rock-salt MgO, substitutional zinc on the magnesium site, charge +1, spin 1/2, about D2h symmetry, nucleus: O with 5 Mg at 2.09 to 2.11 Å and 1 Zn at 2.13 Å, 2.94 Å from the atom with the most spin, mean of 2 alike | HSE06 | Fermi contact hyperfine coupling a$_{iso}$ of ¹⁷O 3.92 MHz | ¹⁷O anisotropic HFCC A$_{aniso}$ (A∥ = A$_{iso}$ + 2A_aniso) -2.74 MHz | ¹⁷O quadrupolar coupling constant C$_Q$ -1.53 MHz | η 0.03 | site spin magnetisation (Voronoi-cell integration) 0.012 electrons | l = 1 component of the spin population in the atom's PAW sphere 0.012 electrons
monoclinic ZrO$_2$, pair made of substitutional scandium on the zirconium site and substitutional fluorine on the oxygen site, charge +1, spin 1/2, on the O site with 3 Zr at a mean 2.09 Å, about C1 symmetry, nucleus: O with 3 Zr at 2.06 to 2.15 Å, 2.72 Å from the atom with the most spin | PBEsol on HSE06 geometries | Fermi contact hyperfine coupling a$_{iso}$ of ¹⁷O -3.68 MHz | ¹⁷O anisotropic HFCC A$_{aniso}$ (A∥ = A$_{iso}$ + 2A_aniso) -12.0 MHz | ¹⁷O quadrupolar coupling constant C$_Q$ 1.08 MHz | site spin magnetisation (Voronoi-cell integration) 0.077 electrons
ZrSiO$_4$ (I4$_1$/amd), silicon–oxygen divacancy, charge -3, spin 1/2, about Cs symmetry, nucleus: O with 2 Zr at 1.92 to 2.00 Å, 4.57 Å from the atom with the most spin | HSE06 | Fermi contact hyperfine coupling a$_{iso}$ of ¹⁷O -2.25 MHz | ¹⁷O anisotropic HFCC A$_{aniso}$ (A∥ = A$_{iso}$ + 2A_aniso) -2.47 MHz | ¹⁷O quadrupolar coupling constant C$_Q$ 1.29 MHz | η 0.01 | site spin magnetisation (Voronoi-cell integration) 0.032 electrons | l = 1 component of the spin population in the atom's PAW sphere 0.009 electrons
hafnon (HfSiO$_4$), substitutional tin on the hafnium site, charge +1, spin 1/2, about C1 symmetry, nucleus: O with 1 Si at 1.60 Å and 2 Hf at 2.11 to 2.26 Å, 2.63 Å from the atom with the most spin | HSE06 | Fermi contact hyperfine coupling a$_{iso}$ of ¹⁷O -0.90 MHz | ¹⁷O anisotropic HFCC A$_{aniso}$ (A∥ = A$_{iso}$ + 2A_aniso) -4.33 MHz | ¹⁷O quadrupolar coupling constant C$_Q$ -2.54 MHz | η 0.84 | site spin magnetisation (Voronoi-cell integration) 0.022 electrons | l = 1 component of the spin population in the atom's PAW sphere 0.021 electrons
monoclinic HfO2 (P21/c), S on O's site next to Y on Hf's site, charge 0, spin 1/2, on the O site with 3 Hf at a mean 2.08 Å, about C1 symmetry, nucleus: O with 3 Hf at 2.06 to 2.24 Å and 1 S at 2.35 Å, 2.35 Å from the atom with the most spin | DD-PBE0 on HSE06 geometries (remark: this charge is never the stable one) | Fermi contact hyperfine coupling a$_{iso}$ of ¹⁷O -52.3 MHz | ¹⁷O anisotropic HFCC A$_{aniso}$ (A∥ = A$_{iso}$ + 2A_aniso) -46.6 MHz | ¹⁷O quadrupolar coupling constant C$_Q$ -3.15 MHz | site spin magnetisation (Voronoi-cell integration) 0.277 electrons
rutile GeO$_2$, substitutional cobalt on the germanium site, charge 0, spin 1/2, about D2h symmetry, nucleus: O with 3 Ge at 1.87 to 1.91 Å, 3.35 Å from the atom with the most spin, mean of 4 alike | PBEsol on HSE06 geometries | Fermi contact hyperfine coupling a$_{iso}$ of ¹⁷O -0.33 MHz | ¹⁷O anisotropic HFCC A$_{aniso}$ (A∥ = A$_{iso}$ + 2A_aniso) -1.05 MHz | ¹⁷O quadrupolar coupling constant C$_Q$ 7.77 MHz | site spin magnetisation (Voronoi-cell integration) 0.004 electrons
rutile TiO2 (P42/mnm), Ru on Ti's site, charge 0, spin 1, about D2h symmetry, nucleus: O with 3 Ti at 1.91 to 1.99 Å, 5.39 Å from the atom with the most spin, mean of 4 alike | PBEsol on HSE06 geometries | Fermi contact hyperfine coupling a$_{iso}$ of ¹⁷O -0.18 MHz | ¹⁷O anisotropic HFCC A$_{aniso}$ (A∥ = A$_{iso}$ + 2A_aniso) -0.33 MHz | site spin magnetisation (Voronoi-cell integration) 0.005 electrons
alpha-Al$_2$O$_3$ (R-3c), pair made of substitutional magnesium on the aluminum site and substitutional fluorine on the oxygen site, charge +1, spin 1/2, about C1 symmetry, nucleus: O with 3 Al at 1.88 to 2.08 Å and 1 Mg at 2.22 Å, with the most spin | HSE06 (remark: HSE06, which gave the structure, may spread the hole too far) | Fermi contact hyperfine coupling a$_{iso}$ of ¹⁷O -49.9 MHz | ¹⁷O anisotropic HFCC A$_{aniso}$ (A∥ = A$_{iso}$ + 2A_aniso) -110 MHz | ¹⁷O quadrupolar coupling constant C$_Q$ -12.0 MHz | η 0.21 | site spin magnetisation (Voronoi-cell integration) 0.702 electrons | site-projected net spin of s character (PAW sphere) 0.011 electrons
HfZrO$_4$ (Pc), pair made of substitutional scandium on the hafnium site and substitutional nitrogen on the oxygen site, polar orthorhombic phase, Hf and Zr in alternate (001) planes, charge +3, spin 1/2, on the O site with 2 Hf and 1 Zr at a mean 2.11 Å, about C1 symmetry, nucleus: O with 1 N at 1.35 Å, 1 Sc at 2.25 Å and 2 Zr at 2.31 to 2.45 Å, 1.35 Å from the atom with the most spin | HSE06 | Fermi contact hyperfine coupling a$_{iso}$ of ¹⁷O -18.1 MHz | ¹⁷O anisotropic HFCC A$_{aniso}$ (A∥ = A$_{iso}$ + 2A_aniso) -26.8 MHz | ¹⁷O quadrupolar coupling constant C$_Q$ -12.6 MHz | η 0.50 | site spin magnetisation (Voronoi-cell integration) 0.143 electrons | site-projected net spin of s character (PAW sphere) 0.003 electrons
beta-Ga$_2$O$_3$ (C2/m), pair made of substitutional zinc on the gallium site and substitutional iron on the gallium site, charge +2, spin 3, on the Ga site with 4 O at a mean 1.84 Å and the Ga site with 6 O at a mean 2.00 Å, about C1 symmetry, nucleus: O with 2 Ga at 1.91 to 2.05 Å and 1 Zn at 2.00 Å, 4.7 Å from the atom with the most spin | r2SCAN on HSE06 geometries (remark: the ground state is unsure; in a test radical the isotropic part was over 25% off the all-electron value) | Fermi contact hyperfine coupling a$_{iso}$ of ¹⁷O -16.3 MHz | ¹⁷O anisotropic HFCC A$_{aniso}$ (A∥ = A$_{iso}$ + 2A_aniso) -16.6 MHz
sinoite (Si$_2$N$_2$O), pair made of substitutional carbon on the nitrogen site and substitutional carbon on the nitrogen site, charge 0, spin 1, about C1 symmetry, nucleus: O with 2 Si at 1.62 Å, 2.77 Å from the atom with the most spin | r2SCAN on HSE06 geometries (remark: in a test radical the isotropic part was over 25% off the all-electron value) | Fermi contact hyperfine coupling a$_{iso}$ of ¹⁷O -13.8 MHz | ¹⁷O anisotropic HFCC A$_{aniso}$ (A∥ = A$_{iso}$ + 2A_aniso) 1.32 MHz
cubic Y$_2$O$_3$, pair made of substitutional germanium on the yttrium site and substitutional germanium on the yttrium site, charge +1, spin 1/2, on the Y site with 6 O at a mean 2.28 Å and the Y site with 6 O at a mean 2.28 Å, about C1 symmetry, nucleus: O with 1 Ge at 1.85 Å and 3 Y at 2.36 to 2.47 Å, 1.85 Å from the atom with the most spin | HSE06 (remark: this charge is never the stable one) | Fermi contact hyperfine coupling a$_{iso}$ of ¹⁷O -32.3 MHz | ¹⁷O anisotropic HFCC A$_{aniso}$ (A∥ = A$_{iso}$ + 2A_aniso) -9.93 MHz | ¹⁷O quadrupolar coupling constant C$_Q$ -4.97 MHz | η 0.15 | site spin magnetisation (Voronoi-cell integration) 0.060 electrons | site-projected net spin of s character (PAW sphere) 0.004 electrons
B4 ZnO, pair made of substitutional nitrogen on the oxygen site and substitutional copper on the zinc site, charge +3, spin 1/2, about Cs symmetry, nucleus: O with 4 Zn at 1.91 to 2.10 Å, 4.01 Å from the atom with the most spin | DD-PBE0 on HSE06 geometries (remark: may be spin-contaminated) | Fermi contact hyperfine coupling a$_{iso}$ of ¹⁷O 8.24 MHz | ¹⁷O anisotropic HFCC A$_{aniso}$ (A∥ = A$_{iso}$ + 2A_aniso) 2.40 MHz | ¹⁷O quadrupolar coupling constant C$_Q$ -0.94 MHz | site spin magnetisation (Voronoi-cell integration) -0.013 electrons
tetragonal SrTiO$_3$, substitutional platinum on the titanium site, charge +1, spin 1/2, about C1 symmetry, nucleus: O with 2 Ti at 1.88 to 2.04 Å and 2 Sr at 2.66 to 2.68 Å, 4.24 Å from the atom with the most spin | r2SCAN on HSE06 geometries (remark: some of the distortion may be the host's own; in a test radical the isotropic part was over 25% off the all-electron value) | Fermi contact hyperfine coupling a$_{iso}$ of ¹⁷O -3.59 MHz | ¹⁷O anisotropic HFCC A$_{aniso}$ (A∥ = A$_{iso}$ + 2A_aniso) -3.98 MHz
α-quartz SiO2 (P3221), S on O's site next to Zr on Si's site, charge +1, spin 1/2, about C1 symmetry, nucleus: O with 1 Si at 1.61 Å and 1 Zr at 1.90 Å, 2.91 Å from the atom with the most spin | HSE06 | Fermi contact hyperfine coupling a$_{iso}$ of ¹⁷O -3.97 MHz | ¹⁷O anisotropic HFCC A$_{aniso}$ (A∥ = A$_{iso}$ + 2A_aniso) -2.82 MHz | ¹⁷O quadrupolar coupling constant C$_Q$ -2.82 MHz | η 0.29 | site spin magnetisation (Voronoi-cell integration) 0.017 electrons | site-projected net spin of s character (PAW sphere) 0.001 electrons
wurtzite AlN (P6$_3$mc), pair made of substitutional oxygen on the nitrogen site and substitutional boron on the aluminum site, charge 0, spin 1/2, about Cs symmetry, nucleus: O with 3 Al at 1.82 to 1.83 Å, part of the defect, 2.96 Å from the atom with the most spin | r2SCAN on HSE06 geometries (remark: in a test radical the isotropic part was over 25% off the all-electron value) | Fermi contact hyperfine coupling a$_{iso}$ of ¹⁷O -0.49 MHz | ¹⁷O anisotropic HFCC A$_{aniso}$ (A∥ = A$_{iso}$ + 2A_aniso) -0.29 MHz